{"compound": "CsCl-type LiAg(110) slab", "space_group": "Pm-3m", "system": "d_slab = 6.7 Å", "method": "r2SCAN", "specific surface energy [J/m2]": 0.70}
{"compound": "rhombohedral CdZn2O3 (cadmium zinc oxide)", "space_group": "R3", "method": "HSE06@PBE", "theoretical bandgap energy [eV]": 1.79}
{"compound": "tetragonal Ni-Fe compound Ni3Fe", "space_group": "I4/mmm", "system": "neutral vacancy on the Ni sublattice (V_{Ni}) (site 1 of 2), 32-atom simulation cell, Ni-rich chemical potentials", "method": "PBE", "E_form [eV]": 1.48}
{"compound": "trigonal Ga3PAsSb(11-20) slab", "space_group": "P3m1", "system": "d_slab = 4.0 Å", "method": "LDA", "conduction band minimum below the vacuum level [eV]": 3.95}